Calculated properties

With r²SCAN+rVV10, we obtain for TbScSb in P4/nmm a ΔH_f of -1.03 eV/atom.
Calculations on In5RuCa in P4/mmm with r2SCAN meta-GGA yield a ΔH_f of -0.31 eV/atom.
With r2SCAN meta-GGA, we obtain for PtSc6Te2 in P-62m a ΔH_f of -0.96 eV/atom.
Calculations on Ni10NbLa in Pmmm with r2SCAN meta-GGA yield a ΔH_f of -0.12 eV/atom.
With r2SCAN meta-GGA, we obtain for Co5TiMg2B2 in P4/mbm a ΔH_f of -0.18 eV/atom.
Calculations on Ac2PaSnN5 in Cmc21 with r2SCAN meta-GGA yield a ΔH_f of -1.21 eV/atom.
Calculations on RuMnV2 in P4/mmm with r2SCAN meta-GGA yield a ΔH_f of -0.27 eV/atom.
With r²SCAN+rVV10, we obtain for Bi3Ag in Imm2 a ΔH_f of 0.16 eV/atom.